{"formula": "180° polarization domain wall on (101̄0) in wurtzite-structure Zn₀.₉₁₇Be₀.₀₈₃O", "case": "the zigzag inversion boundary IDB*, one random arrangement of 216 sites", "xc": "LDA on r2SCAN+rVV10 geometries", "remark": "not checked against measurements", "domain-wall energy [mJ/m²]": 196, "average activation energy per unit wall area for moving a flat domain wall by one step [mJ/m²]": 279}
{"formula": "180° domain wall on (100) in polar orthorhombic (Pca21) ZrO₂", "case": "with the tetragonal pattern reversed and the polar layers shifted by half a cell", "xc": "r2SCAN+rVV10", "remark": "not checked against measurements", "domain-wall energy [mJ/m²]": 754, "Em of the whole wall for one step, with O retained in its cation tetrahedron [mJ/m²]": 235.6, "threshold electric field for barrierless motion of the entire domain wall at 0 K (O stays in its cation tetrahedron) [MV/cm]": 17, "polarisation change across the wall, with oxygen remaining in its cation tetrahedron [μC/cm2]": 107.4, "interfacial expansion normal to the DW [pm]": -12}